Calculated properties

[r2SCAN] BaPtInGe2 [I4mm]: cell volume per atom = 23 Å3/atom
[r2SCAN] AlInSe2 [Pmmn, No. 59], superlattice with 2/2 periodicity: hole eff. mass (directional harmonic avg.) = 0.176 m_e
[r2SCAN] PtAuAg2 [R-3m, No. 166], superlattice with 4/4 periodicity: cell volume per atom = 17 Å3/atom
[r2SCAN] SnGeSeTe [R3m, No. 160]: electron band mass = 0.24 m_e
[PET-OMat-S (machine-learned potential)] V2CoNiSi2 [P-3m1, No. 164], superlattice with 2/2 periodicity: bulk modulus B0 = 187 GPa
[RPA@r2SCAN] gamma′-NbCo3: ΔEf = -0.1 eV atom⁻¹ [experimental value: NbCo3 (phase not stated): formation enthalpy = -14.1 kcal/mol, or -0.153 eV/atom (298 K)]
[PBEsol] Pt2Mo-type MoNi2 [Immm]: cell volume per atom = 12 Å3/atom
[vdW-DF-cx] B1 YN: bulk modulus B0 = 175 GPa